DFT results

Q: What does the study of a defect (r2SCAN+rVV10, along one configuration coordinate) give for a substitutional antimony impurity at the tellurium site in orthorhombic CdTe (space group #58)?
A: The room-temperature width of the acceptor's emission band is 0.28 eV and the defect's Huang-Rhys factor is 18.1.

Task: estimate the the study of a defect (r2SCAN+rVV10, along one configuration coordinate) result for a substitutional antimony impurity at the tellurium site in tetragonal ordered Mg₀.₅Cd₀.₅Te (space group #122).
Answer: room-temperature width of the acceptor's emission band 0.30 eV and defect's Huang-Rhys factor 12.5

Q: What does the study of a defect (r2SCAN+rVV10, along one configuration coordinate) give for Cd on In's site in InGa2Te3 (space group C2/m)?
A: The room-temperature width of the acceptor's emission band is 0.23 eV and the defect's Huang-Rhys factor is 8.9.

Q: What does the study of a defect (r2SCAN+rVV10, along one configuration coordinate) give for a substitutional phosphorus impurity at the sulfur site in orthorhombic Ag₂GeS₂Te (space group #44)?
A: The room-temperature width of the acceptor's emission band is 0.18 eV.

Task: estimate the the study of a defect (r2SCAN+rVV10, along one configuration coordinate) result for a substitutional magnesium impurity at the scandium site in triclinic BiI₃₀IrSb₄Sc₄ (space group #1).
Answer: room-temperature width of the acceptor's emission band 0.28 eV and defect's Huang-Rhys factor 12.6

Q: What does the study of a defect (r2SCAN, along one configuration coordinate) give for a substitutional lithium impurity at the magnesium site in orthorhombic ordered Mg₀.₅Zn₀.₅Se (space group #26)?
A: The room-temperature width of the acceptor's emission band is 0.39 eV and the defect's Huang-Rhys factor is 19.4.

Task: estimate the the study of a defect (r2SCAN, along one configuration coordinate) result for N on O's site in Cu2GaAlO4 (space group C2/c).
Answer: room-temperature width of the acceptor's emission band 0.21 eV

Task: estimate the the study of a defect (r2SCAN+rVV10, along one configuration coordinate) result for Ge on As's site in Be2AsBr (space group I-42d).
Answer: room-temperature width of the acceptor's emission band 0.44 eV and defect's Huang-Rhys factor 10.2